Calculated properties

When a Sb atom (in C4H9O2Sb; bonded to 2 O, and to O of the surface) of the adsorbed product of the step O-Sb(OEt)2* + H → O-Sb(OEt)(OCHMe)* + H2 (earlier: Sb(OEt)3 binds at O-H and loses OEt as EtOH) on α-cristobalite SiO2(101) slab with single (Q3) silanols at a coverage of 4.9 nm⁻² (adsorbate coverage of 0.61 per nm²) is calculated with r²SCAN ΔSCF on r²SCAN+rVV10 geometries (remark: its lab check passed, but had no case like this; its calibration, in a metal, may not carry over; the product may have lower forms; less sure, as electrons probably drifted into a level that the hole pulls down), the Sb 3d5/2 core ionization energy (relative to the vacuum level of the surface with no adsorbate, calibrated using one experimental peak) is 536.05 eV.

When B on C's site next to N on C's site in C (space group Fd-3m) (charge -1, spin 1/2, about Cs symmetry, nucleus: C with 4 C at 1.48 to 1.55 Å, 1.48 Å from the atom with the most spin) is calculated with r²SCAN on HSE06 geometries, the Voronoi spin population of the atom is -0.005 electrons.

When Hf on Al's site next to interstitial H in α-Al2O3 (space group R-3c) (charge +1, spin 1/2, about C1 symmetry, nucleus: H with 2 O at 1.78 to 2.03 Å, 1 Hf at 1.92 Å and 1 Al at 1.93 Å, part of the defect and with the most spin) is calculated with DFT-HSE06 (remark: this charge is never the stable one), the smallest-magnitude principal value of the ¹H hyperfine tensor is 1173 MHz, the ¹H hyperfine parameter A2 (principal values ordered by magnitude) is 1174 MHz and the ¹H A-tensor principal component of greatest magnitude is 1213 MHz.

When (100) cleavage through a layer of substitutional Hf on Ti sites in titanium nitride (space group Fm-3m, no. 225) (1 Hf per 4 primitive 2D cells (2.79 nm⁻²), neutral cell, cleavage plane between layers 2.12 Å apart, both faces expose Ti and N) is calculated with DFT-r2SCAN, the traction at a rigid opening displacement of 0.25 Å is 27.9 GPa, the traction at a rigid opening displacement of 0.38 Å is 30.2 GPa, the traction at a rigid opening displacement of 0.45 Å is 29.9 GPa, the traction at a rigid opening displacement of 0.65 Å is 25.7 GPa, the traction at a rigid opening displacement of 0.9 Å is 18.6 GPa and the traction at a rigid opening displacement of 1.4 Å is 7.44 GPa.

We ran HSE06 on r²SCAN geometries on an In atom (neighbours O at 2.08, 2.10, 2.18 and 2.35 Å; H at 1.78 Å; nearest metal Zn at 3.07 Å; 1.78 Å from the defect) at an O vacancy with one H 2.7 Å away (charge 0; as H on metal; the missing O was bonded to 2 In and 2 Zn; the metals nearest to the vacant site are In at 2.0 Å, Zn at 2.0 Å, In at 2.2 Å, Zn at 2.7 Å and Ga at 3.6 Å) in a-In–Ga–Zn–O with cation ratio In:Ga:Zn = 5:1:6 (remark: not checked against measurements; a learned potential made the glass; this method's Ga and In couplings were 30 to 70% too small in two measured radicals; the isotropic part lacks core polarization; this form is never the stable one in HSE06) and found that its ¹¹⁵In hyperfine tensor average (Axx + Ayy + Azz)/3 is -104 MHz, its principal ¹¹⁵In hyperfine coupling constant of least magnitude is -84.0 MHz, its middle eigenvalue of the In-115 hyperfine matrix (ordered by magnitude) is -111 MHz and its principal hyperfine parameter Aii of ¹¹⁵In (largest in magnitude) is -116 MHz.

We ran DD-PBE0 on oxygen interstitial (O_i) in a-In-Ga-Zn-O with In:Ga:Zn = 2:1:2 (site whose relaxed geometry at charge 0 is a peroxide anion, cation neighbors Zn at 1.94 and 1.95 Å for one O, Ga at 1.90 Å and Zn at 2.10 Å for its partner) (remark: a learned potential made the glass; not checked against measurements, and a related check on crystals missed; a single hole may be bound too weakly; one site in one model; includes a lasting rearrangement of the glass; a lower form of another sort isn't counted) and found that its effective U parameter (correlation energy) is -1.16 eV.

We ran HSE06-D3(BJ)//r²SCAN+rVV10 on the etch step (*N)SiF3 + COF2(g) → *N(COF) + SiF4(g) (COF2 breaking the last Si-N back bond; once the site has reacted with 2 HF) on (0001) face of beta-Si3N4 bearing 6.0 fluorine atoms and 6.0 NH groups per square nanometer (simulation box with 1.50 nm² in-plane area) (remark: not checked against measurements) and found that its adsorption energy ΔE_ads of the unreacted species (more negative = more strongly bound) is -0.33 eV, its reaction energy ΔEr (free reactants → free products) is -0.74 eV, its reaction energy from separated reactants to separated products at the most favorable site found is -0.97 eV and its energy of the adsorbed products relative to the separated reactants is -1.05 eV.

We ran DFT-HSE06 on Ca on Al's site next to Hf on Al's site in wurtzite AlN (space group P63mc) (in its lowest form at each charge) (remark: not checked against measurements) and found that its shift of the defect formation energy on -1.5% hydrostatic volume change, q = +1, Fermi level pinned at the valence band maximum is 393 meV, its shift of the defect formation energy on +1.5% hydrostatic volume change, q = +1, Fermi level pinned at the valence band maximum is -384 meV, its E_form(ε_biax = -2%) − E_form(ε_biax = 0), (001) plane, q = +1, EF = EV is 787 meV, its E_form(ε_biax = +2%) − E_form(ε_biax = 0), (001) plane, q = +1, EF = EV is -817 meV, its change in defect formation energy at -1% strain under uniaxial stress along [100] for charge state +1, most favorable orientation, Fermi level at the VBM is 124 meV and its change in defect formation energy at +1% strain under uniaxial stress along [100] for charge state +1, most favorable orientation, Fermi level at the VBM is -164 meV.

When a B–C defect pair (B_Si–C_Si) in 4H-silicon carbide (space group P63mc, no. 186) (4H polytype, charge 0, spin 1/2, on the quasi-cubic site of Si and the quasi-cubic site of Si, about C1 symmetry, nucleus: C with 1 C at 1.67 Å and 3 Si at 1.92 to 1.94 Å, 2.53 Å from the atom with the most spin) is calculated with PBEsol on HSE06 geometries, the ¹³C isotropic hyperfine parameter a_iso is 43.3 MHz, the ¹³C anisotropic hyperfine parameter b (A∥ = a + 2b) is 5.94 MHz and the Voronoi spin population of the atom is 0.058 electrons.

We ran r²SCAN+rVV10 on the etch step (*Si)3Si(OH) + HF(g) + H2O(g) → (*Si)3SiF + H2O(g) + H2O(g) (HF replacing OH, with H2O as the proton's relay) on OH-terminated Si(111) (one OH per top-layer Si) (simulation box with 1.15 nm² in-plane area) and found that its newly formed Si–F bond distance in the product state is 1.63 Å.

We ran ωB97M-V//r²SCAN+rVV10 on the etch reaction LaCl3(s) + 2 H2O(g) → LaCl(OH)2(g) + 2 HCl(g) of LaCl3 bulk (space group P63/m) (remark: only r2SCAN+rVV10 has a lab check's verdict) and found that its overall reaction energy per atom removed is 4.93 eV.

When an O atom (bonded to 2 In and 2 Ga; 3.46 Å from the defect) at interstitial H (charge -1; as a hydroxyl; nearest metals Ga at 2.7 Å, Ga at 2.7 Å, In at 2.8 Å, In at 2.8 Å and Ga at 3.2 Å) in amorphous In-Ga-O with In:Ga = 3:1 is calculated with DFT-r2SCAN (remark: not checked against measurements; a learned potential made the glass; metals trap two of the electrons, and in HSE06 such forms are almost never as stable as charge +1; includes a lasting rearrangement of the glass; without the cell's charged background, about 0.2 eV higher per unit of positive charge; with the core hole its sign may differ), the initial-state ΔBE(O 1s) vs. the O mean in the defect-free film is -0.07 eV and the ΔEB(O 1s, initial state) with respect to the same site in the defect-free cell is -0.18 eV.

We ran DFT-HSE06 on a Ge DB (three Ge back bonds) with the DB atom replaced by N near the GeO2/Ge(001) interface (distance from interface 1 into the Ge: 0.8 Å) (remark: one site in one model; not checked against measurements) and found that its passivation reaction energy (negative if exothermic) exchanging atoms with N2 molecules and Ge (Fermi level at mid-gap of Ge) is 0.42 eV.

We ran r²SCAN with semicore states on a Zn atom (bonded to 4 O at 1.94 to 2.03 Å) in a-In–Ga–Zn–O with cation ratio In:Ga:Zn = 1:3:6 (defect-free quenched configuration #5) (remark: such values missed their lab check; a learned potential made the glass) and found that its zinc-67 quadrupolar coupling C_Q is -23.1 MHz.

We ran DFT-r2SCAN on the recoil ejection of HfS3 from the surface of monoclinic HfO2(-111) with oxygen replaced by sulfur at 5.3 per nm², starting from the clean surface (HfS3 with its shared ligands kicked outward normal to the surface, its Hf bonded to 3 surface O atoms and its S atoms making 5 bonds to surface Hf, Hf 1.44 Å under the uppermost atom, 1.31 nm², 0 K) and found that its mean Hf–O anchoring bond length, pre-kick is 2.11 Å, its mean S–Hf anchoring bond length, pre-kick is 2.53 Å, its mean Hf–S bond distance within the group prior to the kick is 2.51 Å, its net Bader charge on the group before the kick is -0.91 e, its atoms-in-molecules (AIM) charge on the kicked Hf before the impulse is 2.37 e and its avg. Bader charge (bonded Hf neighbors, pre-kick) is 2.50 e.

When an O atom (bonded to 3 Ga and 1 Zn; 3.48 Å from the defect) at an O vacancy with one H 2.0 Å away (charge -1; as H on metal; the missing O was bonded to 1 In and 2 Ga; the metals nearest to the vacant site are Ga at 1.5 Å, In at 1.6 Å, Ga at 2.3 Å, Ga at 3.3 Å and Zn at 3.6 Å) in amorphous In-Ga-Zn oxide (In:Ga:Zn = 1:4:1) is calculated with HSE06 on r²SCAN geometries (remark: such values missed their lab check; a learned potential made the glass; metals trap two of the electrons, and in HSE06 such forms are almost never as stable as charge +1), the C_Q(¹⁷O) is 3.87 MHz.

We ran optB88-vdW//rev-vdW-DF2 on the reaction Rh(EtCp)(CO)2(g) → Rh(s) + cyclo[C(CHCH3)CHCHCHCH](g) + 2 CO(g) + 1/2 H2(g) (remark: this method missed its lab check, putting depositions too far uphill) and found that its electronic energy change of the reaction, ΔE is 2.43 eV, its ΔG_rxn (200 °C, each gas at 1 bar) is 0.44 eV, its ΔG_rxn (300 °C, each gas at 1 bar) is 0.07 eV and its ΔG_rxn (400 °C, each gas at 1 bar) is -0.28 eV.

When a Zn atom (neighbours O at 1.83, 1.96 and 2.04 Å; nearest metal Ga at 2.67 Å; 1.85 Å from the defect) at an O vacancy (charge +1; the missing O was bonded to 2 In, 1 Ga and 1 Zn; nearest metals Zn at 1.9 Å, Ga at 2.0 Å, In at 2.5 Å, In at 2.7 Å and Ga at 3.2 Å) in amorphous In-Ga-Zn oxide (In:Ga:Zn = 4:1:1) is calculated with HSE06 on r²SCAN geometries (remark: a learned potential made the glass; the structure isn't a minimum in HSE06; this form is never the stable one in HSE06), the atomic s spin population ρs in the PAW sphere is 0.027 electrons, the p contribution to the atom's net spin in its projector augmented-wave (PAW) sphere is 0.049 electrons and the net spin of d character in the atom's projector augmented-wave sphere is 0.020 electrons.

We ran TASK on a vacant O site with 2 N occupying 2 adjacent O sites, near the amorphous HfO2/amorphous Al2O3 interface (0.1 Å from interface 1 on the amorphous Al2O3 side) (remark: one site in one model; shallow levels aren't counted; the defect moves or rebonds away from this site; includes a wider rearrangement of the stack; a more oxidized form may be more stable) and found that its stable charge state at the a-HfO2 VBM is 6 e and its charge state of lowest formation energy at the conduction band minimum of amorphous HfO2 is -2 e.

When V_N + F near the Si3N4/Si(001) interface (3.7 Å from interface 1 on the amorphous Si3N4 side) is calculated with DFT-HSE06 (remark: one site in one model), the total spin moment in charge state 0 is 0.00 μ_B, the distance from the F atom to its nearest bonded neighbor, Si, in the 0 charge state is 1.603 Å and the IAO charge on the fluorine atom (q = 0) is -0.52 e.

We ran DFT (LDA) on perovskite SrTiO3 with 2 Er for Ti and 1 O vacancy in 8 formula units (lowest arrangement found, stress-free, space group P1, pseudocubic axes a ≤ b ≤ c) (remark: not checked against measurements; the cell is polar, so this may be a frozen ferroelectric's response; omits the quantum motion that keeps real SrTiO3 non-polar; includes local shifts around the defects) and found that its ionic polarisation using formal charges is 12.9 μC cm⁻².

We ran ωB97M-V/SMD//B3LYP-D4 on the oxidative attack of Br2 on the Zn–S bond of the Zn(OH)(H2O)2–SH cluster model of ZnS in water (with 3 extra water molecules treated explicitly, 1 mol L⁻¹ etchant, oxidation via a multistep mechanism) (remark: this method missed its lab check; includes the metal's uptake of water; the metal may hold too few waters) and found that its Eel(TS4, Zn–S cleavage) − Eel(separated reactants) is -209.7 kJ/mol and its product complex (PC) electronic energy relative to infinitely separated reactants is -220.6 kJ/mol.

We ran binary-encounter-Bethe (BEB) theory on G0W0 levels//ωB97X-D3(BJ) on gaseous CoCp2 (name: bis(cyclopentadienyl)cobalt) (remark: not checked against measurements; a ground state's spin is unsure) and found that its total electron ionization cross section at 50 eV is 27.3 Å², its total electron ionization cross section at 70 eV is 28.9 Å², its total electron ionization cross section at 100 eV is 28.4 Å², its total electron ionization cross section at 200 eV is 23.1 Å², its total electron ionization cross section at 500 eV is 14.0 Å² and its total electron ionization cross section at 1000 eV is 8.65 Å².

We ran r²SCAN on r²SCAN+rVV10 geometries on the reaction Ge-Ge + H2S → Ge-SH + H-Ge of one molecule with one Ge-Ge bond in amorphous phase of GeSe (single site chosen for a low-energy TS: bond length 2.59 Å, Ge under attack bound to 3 Se and 1 Ge, departing Ge bound to 2 Se and 2 Ge with angles of 95°, 100° and 168° to that bond) (remark: not checked against measurements; a learned potential made the glass) and found that its pre-reactive complex energy relative to the separated reactants (free molecule and empty glass) is 0.45 eV.